First-principles data

We ran WC on ScAl₃O₆ (space group R3) and found that its mean electron effective mass is 2.41 electron masses. When Pb4SSe2Te (space group Pm) is calculated with rev-vdW-DF2 (remark: doubtful: the gap is so narrow that the bands may be inverted), the mean electron effective mass is 0.21 electron masses. We ran rVV10 on K2AgSbBr6 (space group Fm-3m) and found that its mean electron effective mass is 0.26 electron masses. We ran vdW-DF2 on SiGe₅N₈ (space group Pm) ((001) in-plane biaxial strain of +1.5%) and found that its mean electron effective mass is 0.29 electron masses. When Ag₂LiCl₂Br (space group P3m1) ((0001) in-plane biaxial strain of +3%) is calculated with DFT (PBEsol), the mean electron effective mass is 0.29 electron masses. We ran DFT (PBE) on ScIn₂GaO₆ (space group R3) and found that its mean electron effective mass is 0.29 electron masses. When Ca₂TiSnO₆ (space group P4/mmm) is calculated with PBE+U (remark: doubtful), the mean electron effective mass is 0.75 electron masses. When YNbO₄ (space group P4̄m2) is calculated with DFT (PBEsol) (remark: doubtful), the mean electron effective mass is 0.60 electron masses. In experiments on unstrained ZnS (phase not stated), the electron mass is 0.28 m_e (300 K). We ran PBE+D3(BJ)+U on 6H-ZnS ((0001) in-plane biaxial strain of -4.5%) and found that its mean electron effective mass is 0.19 electron masses. When Pb₃HfTi₂O₉ (space group P4mm) is calculated with DFT (PBEsol), the mean electron effective mass is 0.79 electron masses. When YIn5N6 (space group P-3m1) is calculated with r2SCAN meta-GGA, the mean electron effective mass is 0.12 electron masses. When TiWO₅ (space group Pm) (under biaxial strain of +2% in the (001) plane, other dimensions fixed) is calculated with DFT (PBEsol), the mean electron effective mass is 0.78 electron masses. When Ge₂SSe (space group Pmn2₁) ((010) in-plane biaxial strain of +3%) is calculated with DFT-LDA, the mean electron effective mass is 0.26 electron masses. We ran vdW-DF-cx on GaAlN₂ (space group Cm) and found that its mean electron effective mass is 0.24 electron masses. We ran r2SCAN meta-GGA on CaPbSn₂O₆ (space group P4/mmm) and found that its mean electron effective mass is 0.27 electron masses. When ZrSi₇C₈ (space group Pm) is calculated with DFT (PBEsol) (remark: doubtful), the mean electron effective mass is 0.48 electron masses.